Q: What does HSE06 hybrid DFT give for Pd substituting for Pt (6-fold site) in PuPt5 in F-43m (1 in 20) (remark: not the ground state; doubtful: it includes the strain energy of another functional's geometry)?
A: The substitution energy is -2.0 eV.

Task: estimate the r2SCAN+D3(BJ)-ATM result for a Se substitutional on As (Se_As) (site 4 of 7) in ordered InP0.125As0.875 in Cm, no. 8 (substituted fraction x = 1/21) (remark: doubtful).
Answer: substitution energy 0.0 eV

Task: estimate the HSE06 hybrid DFT result for a Sc substitutional on Hf (Sc_Hf) in CaHf2Ir2 in I4/mmm, no. 139 (substituted fraction x = 1/10).
Answer: substitution energy 0.0 eV

Task: estimate the WC result for Ag substituting for Cu in CuHg2GaTe4 in I-42m (1 in 4).
Answer: substitution energy -0.1 eV

Q: What does r2SCAN+D3(BJ)-ATM give for a Re substitutional on Y (Re_Y) in fergusonite YNbO4 in C2/c, no. 15 (substituted fraction x = 1/8)?
A: The substitution energy is 10.5 eV.

Task: estimate the BEEF-vdW result for I substituting for Te in Ga2S2Te in I41md (1 in 6) (remark: doubtful: it includes the strain energy of another functional's geometry).
Answer: substitution energy 0.9 eV

Q: What does MACE-MPA-0+D3(BJ) (machine-learned potential) give for an As substitutional on Se (As_Se) in Li3TaSSe3 in R3m, no. 160 (substituted fraction x = 1/12)?
A: The substitution energy is 2.3 eV.

Q: What does r2SCAN+D3(BJ)+SOC give for a Ga substitutional on Zn (Ga_Zn) in MgLaZnIn in F-43m, no. 216 (substituted fraction x = 1/8) (remark: doubtful: the k-mesh, or the interpolation on it, may be too coarse)?
A: The substitution energy is -0.2 eV.

Q: What does DFT (PBEsol) give for a P substitutional on N (P_N) in Ca3GaN in Pm-3m, no. 221 (substituted fraction x = 1/7)?
A: The substitution energy is 0.8 eV.

Task: estimate the r2SCAN+SOC result for Sb substituting for Bi (next to 6 Hf) in Hf3TiBi2P2 in P3m1 (1 in 8) (remark: doubtful: it includes the strain energy of another functional's geometry).
Answer: substitution energy -0.8 eV

Q: What does DFT-LDA give for an Al substitutional on Si (Al_Si) (next to 8 Mo and 2 Si) in tetragonal Mo5Si3 in I4/mcm, no. 140 (substituted fraction x = 1/18) (remark: doubtful: it includes the strain energy of another functional's geometry)?
A: The substitution energy is 0.5 eV.

Q: What does SG4 give for Mo substituting for Ir in L10 VIr in P4/mmm (1 in 16)?
A: The substitution energy is 1.4 eV.

Task: estimate the DFT (PBEsol) result for Nb substituting for Lu in M'-LuTaO4 in P2/c (1 in 4) (remark: doubtful: it relaxed to a cell whose proportions differ from the given one's by over 8%).
Answer: substitution energy 5.0 eV

Task: estimate the SOGGA11 result for P substituting for Se (site 1 of 2) in Y4AsSe3 in I4/mmm (1 in 12) (remark: doubtful: it includes the strain energy of another functional's geometry).
Answer: substitution energy -0.1 eV

Q: What does HSE06 hybrid DFT give for Ge substituting for Si (site 2 of 2) in PdSi3P4 in I-42m (1 in 12) (remark: doubtful: it includes the strain energy of another functional's geometry)?
A: The substitution energy is 0.4 eV.

Task: estimate the rVV10 result for Br substituting for Te (next to 1 Ti and 2 Zr) in HfZr2TiTe8 in P2/m (1 in 16).
Answer: substitution energy -1.1 eV

Task: estimate the PET-OMAD-S (machine-learned potential) result for a Cd substitutional on In (Cd_In) (site 2 of 2) in ordered MgIn0.8Ga0.2 in P4/mmm, no. 123 (substituted fraction x = 1/16).
Answer: substitution energy 0.0 eV

Task: estimate the r2SCAN meta-GGA result for a W substitutional on U (W_U) in Ba2UMnO6 in Fm-3m, no. 225 (substituted fraction x = 1/4) (remark: doubtful: it includes the strain energy of another functional's geometry).
Answer: substitution energy 3.0 eV

Q: What does DFT-LDA give for a Cd substitutional on Zn (Cd_Zn) in Zr3IrRhAuZn3 in P3, no. 143 (substituted fraction x = 1/9) (remark: doubtful: it includes the strain energy of another functional's geometry)?
A: The substitution energy is 0.4 eV.

Q: What does DFT (PBEsol) give for Mg substituting for Pd in TaPd in P4/nmm (1 in 16)?
A: The substitution energy is 1.5 eV.

Q: What does r2SCAN meta-GGA give for Cd substituting for Hg (site 1 of 2) in BeHg3S4 in I-42m (1 in 24)?
A: The substitution energy is -1.2 eV.

Q: What does HSE06 hybrid DFT give for In substituting for Hg in Li2HgBr4 in P-42m (1 in 4) (remark: doubtful: it includes the strain energy of another functional's geometry)?
A: The substitution energy is -0.1 eV.

Q: What does r2SCAN meta-GGA give for a Fe substitutional on vanadium (Fe_V) in VMoPtNi in Pmmm, no. 47 (substituted fraction x = 1/8)?
A: The substitution energy is 0.9 eV.

Q: What does N12 give for Sc substituting for Ta in TaFeAs in Pnma (1 in 8) (remark: doubtful: it includes the strain energy of another functional's geometry)?
A: The substitution energy is -1.0 eV.